Computed values

## La$_2$RuIn$_3$ (P6$_3$/mmc)
r2SCAN results
unscreened plasma energy of free electrons: 2.47 eV
least unscreened plasma energy over polarisations: 1.94 eV
lowest plasmon: 12.21 eV
sunlight absorbed by an opaque piece: 44 %
daylight through a 10 nm film: 17 %
width of hyperbolic range: 0.00 eV

## Hf$_2$ZrPt (P4/mmm)
r2SCAN results
unscreened plasma energy of free electrons: 4.24 eV
least unscreened plasma energy over polarisations: 3.63 eV
lowest plasmon: 12.96 eV
plasmonic quality −ε1/ε2 at 633 nm: 0.41
sunlight absorbed by an opaque piece: 37 %
daylight through a 10 nm film: 21 %

## ZrNbP (Pnma)
r2SCAN results
unscreened plasma energy of free electrons: 3.28 eV
least unscreened plasma energy over polarisations: 3.00 eV
lowest plasmon: 19.69 eV
sunlight absorbed by an opaque piece: 44 %
daylight through a 10 nm film: 20 %
width of hyperbolic range: 0.00 eV

## Zr$_5$Sn$_3$Ge (P6$_3$/mcm)
r2SCAN results
unscreened plasma energy of free electrons: 2.85 eV
least unscreened plasma energy over polarisations: 2.24 eV
lowest plasmon: 16.56 eV
sunlight absorbed by an opaque piece: 49 %
daylight through a 10 nm film: 25 %
width of hyperbolic range: 0.00 eV

## Ca$_3$PtSn$_5$ (P$\bar{6}$2m)
r2SCAN results
unscreened plasma energy of free electrons: 4.18 eV
least unscreened plasma energy over polarisations: 3.47 eV
lowest plasmon: 12.71 eV
plasmonic quality −ε1/ε2 at 633 nm: 0.22
sunlight absorbed by an opaque piece: 41 %
daylight through a 10 nm film: 22 %

## CaLaAu4 (I-4m2)
r2SCAN results
unscreened plasma energy of free electrons: 3.56 eV
least unscreened plasma energy over polarisations: 3.35 eV
lowest plasmon: 10.39 eV
plasmonic quality −ε1/ε2 at 633 nm: 0.41
sunlight absorbed by an opaque piece: 42 %
daylight through a 10 nm film: 39 %

## Sc$_2$Nb$_2$C$_3$ (C2/m)
r2SCAN results
unscreened plasma energy of free electrons: 3.68 eV
least unscreened plasma energy over polarisations: 2.73 eV
lowest plasmon: 17.04 eV
sunlight absorbed by an opaque piece: 52 %
daylight through a 10 nm film: 38 %
width of hyperbolic range: 0.00 eV

## TiV$_2$B$_4$ (Immm)
r2SCAN results
unscreened plasma energy of free electrons: 3.38 eV
least unscreened plasma energy over polarisations: 3.25 eV
lowest plasmon: 23.97 eV
sunlight absorbed by an opaque piece: 43 %
daylight through a 10 nm film: 23 %
width of hyperbolic range: 0.00 eV